Calculated properties

| compound | symmetry | case | method | result |
|---|---|---|---|---|
| hexagonal SiC | P6$_3$mc | C primary knock-on atom (PKA), 4H polytype, single trajectory of a 32.6 eV PKA on one of the inequivalent sites, coordinated by 4 Si, 192-atom supercell at 0 K, recoil direction about 3° from [10$\bar{1}$0] and 59° from the direction to a bonded neighbor, impact parameter 0.7 Å with the Si atom 3.5 Å ahead | r2SCAN molecular dynamics | displacement of the primary knock-on atom from its lattice site at 24.41 fs 3.41 angstrom; displacement of the primary knock-on atom from its lattice site at 36.66 fs 4.34 angstrom; displacement of the primary knock-on atom from its lattice site at 53.38 fs 4.45 angstrom; displacement of the primary knock-on atom from its lattice site at 82.24 fs 5.49 angstrom; displacement of the primary knock-on atom from its lattice site at 120.58 fs 5.97 angstrom; displacement of the primary knock-on atom from its lattice site at 181.03 fs 5.72 angstrom |
| ordered In$_{0.5}$Ga$_{0.5}$As | - | As primary knock-on atom (PKA), zinc blende, CuAu-type order, NN shell 2 Ga + 2 In, N = 144 atoms, 0 K, recoil at ~3° to [1$\bar{1}$$\bar{1}$] and 66° to the nearest bond, impact parameter 2.3 Å w.r.t. the As atom 3.7 Å ahead, one trajectory, E$_{recoil}$ = 10.9 eV | r2SCAN molecular dynamics | displacement of the primary knock-on atom from its lattice site at 61.61 fs 2.71 angstrom; displacement of the primary knock-on atom from its lattice site at 94.03 fs 3.47 angstrom; displacement of the primary knock-on atom from its lattice site at 135.67 fs 4.08 angstrom; displacement of the primary knock-on atom from its lattice site at 203.17 fs 4.54 angstrom; displacement of the primary knock-on atom from its lattice site at 300.67 fs 5.20 angstrom; displacement of the primary knock-on atom from its lattice site at 450.67 fs 5.98 angstrom |
| cubic InP | F$\bar{4}$3m | P primary knock-on atom (PKA), one simulation of a primary knock-on atom with 4 bonds to indium, 0 K cell of 144 atoms, launched with 10.9 eV roughly 3° off [100] and 52° from head-on toward a bonded neighbor, launch line passing 1.9 Å from the indium atom 4.5 Å ahead | r2SCAN molecular dynamics | displacement of the primary knock-on atom from its lattice site at 38.62 fs 2.32 angstrom; displacement of the primary knock-on atom from its lattice site at 58.64 fs 3.08 angstrom; displacement of the primary knock-on atom from its lattice site at 88.5 fs 3.51 angstrom; displacement of the primary knock-on atom from its lattice site at 130.24 fs 3.90 angstrom; displacement of the primary knock-on atom from its lattice site at 192.85 fs 4.30 angstrom; displacement of the primary knock-on atom from its lattice site at 291.98 fs 4.36 angstrom |
| Sb$_2$Te$_3$ | - | Te primary knock-on atom (PKA), tetradymite structure, primary knock-on atom coordinated by 3 Sb, 140-atom simulation cell at 0 K with the r2SCAN+rVV10 lattice, Miller-Bravais recoil direction [0.09 0.91 -1 0.08], 16° from the nearest bond direction, straight-line path passing 0.8 Å from the Sb atom 2.9 Å ahead, single 17.2 eV recoil event | r2SCAN molecular dynamics | displacement of the primary knock-on atom from its lattice site at 80.04 fs 1.86 angstrom; displacement of the primary knock-on atom from its lattice site at 117.18 fs 2.23 angstrom; displacement of the primary knock-on atom from its lattice site at 177.42 fs 2.67 angstrom; displacement of the primary knock-on atom from its lattice site at 265.59 fs 2.86 angstrom; displacement of the primary knock-on atom from its lattice site at 393.09 fs 2.45 angstrom; displacement of the primary knock-on atom from its lattice site at 588.09 fs 1.41 angstrom |